First-principles data

Compound & Case & Method & Remark & Shift of the electron barrier (positive if the effective work function rises) [eV] \\
\hline
Si on Zr's site in a stack of orthorhombic Hf0.5Zr0.5O2 between TiN(111) electrodes with 5.6 more O per nm² & 3.2 Å from the electrode's outer plane at interface 2, in the orthorhombic Hf0.5Zr0.5O2, at a site bonded to 6 O, 6.3×10¹³ per cm² & r2SCAN & one site in one model; the oxide holds a little charge at the Fermi level; only its sign was checked against measurements & -0.01 \\
Y on Hf's site in a stack of amorphous HfO$_2$ between Ru(0001) electrodes & 2.7 Å from the electrode's outer plane at interface 1, at a site bonded to 5 O + 3 Ru, 10.5×10¹³ per cm² & LAK & one site in one model; only its sign was checked against measurements & 0.25 \\
Al on W's site in a stack of monoclinic HfO2(010) between W(110) electrodes & in the electrode's outer plane at interface 1, at a site bonded to 2 O + 8 W, 9.4×10¹³ per cm² & HSE06 & one site in one model; includes another atom's leaving its site; another form of the defect shifts it differently; includes a wider rearrangement of the stack; only its sign was checked against measurements & 0.09 \\
interstitial O in a stack of amorphous HfO2 between TaN(001) electrodes & 2.1 Å from the electrode's outer plane at interface 1, 8.0×10¹³ per cm² & HSE06 & one site in one model; only its sign was checked against measurements & -0.04 \\
Al substituting for Hf in an orthorhombic Hf$_{0.5}$Zr$_{0.5}$O$_2$ capacitor with W(001) electrodes & 3.1 Å from the electrode's outer plane at interface 1, in the orthorhombic Hf0.5Zr0.5O2, at a site bonded to 6 O, 7.5×10¹³ per cm² & r2SCAN & one site in one model; another form of the defect shifts it differently; only its sign was checked against measurements & -0.02 \\
substitutional Al on the Ti site in the Ti$_3$AlC(001)/m-HfO$_2$(001)/Ti$_3$AlC(001) metal–insulator–metal stack & in the electrode's outer plane at interface 1, at a site bonded to 4 Al + 1 C + 1 O, 7.5×10¹³ per cm² & PBEsol & one site in one model; the oxide holds a little charge at the Fermi level; only its sign was checked against measurements & 0.09 \\
substitutional Al at the N site in an amorphous HfO$_2$ stack between TiN(001) electrodes & 2.6 Å from the electrode's outer plane at interface 1, at a site bonded to 5 Ti, 8.6×10¹³ per cm² & PBEsol & one site in one model; the defect moves or rebonds away from this site; includes a wider rearrangement of the stack; only its sign was checked against measurements & -0.09 \\
interstitial O in a stack of monoclinic HfO2(010) between Mo(110) electrodes with 5.6 more O per nm² & 1.3 Å from the electrode's outer plane at interface 1, 9.4×10¹³ per cm² & HSE06 & one site in one model; only its sign was checked against measurements & 0.06 \\
F on O's site in a stack of amorphous HfO2 and amorphous SiO2 between TiN(001) electrodes with 1.7 more O per nm² & 2.1 Å from the electrode's outer plane at interface 1 (with the amorphous HfO2), at a site bonded to 2 Hf + 1 Ti, 8.6×10¹³ per cm² & r2SCAN & one site in one model; only its sign was checked against measurements & -0.17 \\
H replacing O in the Mo(110) / a-Al$_2$O$_3$ / Mo(110) stack with 6.2 O atoms per nm² in excess & 1.0 Å from the electrode's outer plane at interface 1, at a site bonded to 1 Al + 3 Mo, 8.9×10¹³ per cm² & HSE06 & one site in one model; only its sign was checked against measurements & -0.04 \\
interstitial O atom in a stack of amorphous SiO$_2$ between two Ru(0001) electrodes, with 1.1 excess O atoms per nm² & 3.5 Å inside the electrode from interface 1, 10.5×10¹³ per cm² & PBEsol & one site in one model; only its sign was checked against measurements & -0.08 \\
an O vacancy in a stack of monoclinic HfO2(010) between Pt(111) electrodes & 4.5 Å from the electrode's outer plane at interface 2, in the monoclinic HfO2, at a site bonded to 3 Hf, 9.4×10¹³ per cm² & LAK & one site in one model; includes a wider rearrangement of the stack; run without spin; only its sign was checked against measurements & -0.39 \\
Ti substituting for Zr in a TiN(001)/monoclinic ZrO$_2$(010)/TiN(001) stack & 2.0 Å from the electrode's outer plane at interface 1, at a site bonded to 1 N + 6 O, 9.2×10¹³ per cm² & PBEsol & one site in one model; the oxide holds a little charge at the Fermi level; only its sign was checked against measurements & 0.25 \\
O vacancy in an a-Ta$_2$O$_5$ stack contacted on both sides by TiN(001) electrodes & 2.1 Å from the electrode's outer plane at interface 1, at a site bonded to 2 Ta + 1 Ti, 8.6×10¹³ per cm² & HSE06 & one site in one model; only its sign was checked against measurements & -0.16 \\
Si on Al's site in a stack of amorphous Al$_2$O$_3$ between W(110) electrodes with 6.2 more O per nm² & 3.1 Å from the electrode's outer plane at interface 1, in the amorphous Al2O3, at a site bonded to 4 O, 8.8×10¹³ per cm² & HSE06 & one site in one model; only its sign was checked against measurements & -0.21 \\
oxygen interstitial in a TaN(001)/amorphous SiO$_2$/TaN(001) sandwich with 4.0 additional oxygen atoms per nm² & 3.3 Å inside the electrode from interface 1, 8.0×10¹³ per cm² & r2SCAN & one site in one model; only its sign was checked against measurements & -0.38 \\
Cl on O's site in a stack of amorphous Al2O3 between Ru(0001) electrodes & 2.0 Å from the electrode's outer plane at interface 1, at a site bonded to 2 Al + 1 Ru, 10.5×10¹³ per cm² & PBEsol & one site in one model; the defect moves or rebonds away from this site; only its sign was checked against measurements & -0.49 \\
interstitial hydrogen in an a-Al$_2$O$_3$ stack contacted on both sides by TiN(001) electrodes, with an O excess of 5.2 nm⁻² & 2.5 Å from the electrode's outer plane at interface 1, 8.6×10¹³ per cm² & LAK & one site in one model; only its sign was checked against measurements & -0.36 \\